DFT results

r²SCAN on HSE06 geometries gives the point defect Mn_Ti in rutile TiO2 (charge -1, spin 2, about D2h symmetry, nucleus: Mn with 6 O at 1.94 to 2.09 Å, part of the defect and with the most spin) (remark: not checked against measurements) a ⁵⁵Mn quadrupole coupling constant CQ of -40.3 MHz.
DD-PBE0 on HSE06 geometries gives the (B_Ga–Mn_Ga) defect complex in α-GaN (charge +1, spin 3/2, about C1 symmetry, nucleus: Mn with 4 N at 1.87 to 1.94 Å, part of the defect and with the most spin) (remark: not checked against measurements) a ⁵⁵Mn quadrupole coupling constant CQ of -75.2 MHz.
PBEsol on HSE06 geometries gives Mn on B's site in BN (space group F-43m) (charge +1, spin 1/2, about D2d symmetry, nucleus: Mn with 4 N at 1.75 Å, part of the defect and with the most spin) (remark: not checked against measurements; not a gapped ground state in this method) a ⁵⁵Mn quadrupole coupling constant CQ of 45.4 MHz.